1. C in hcp Ru at the symmetric tilt grain boundary with boundary plane (10-13) and rotation axis [1-210], preferred segregation site, areal solute density 1/0.67 nm⁻²: DFT (r2SCAN) shortest C-Ru distance from the solute 2.09 Å, Bader charge of the C solute -0.87 e, Voronoi volume of the C solute 8.7 Å³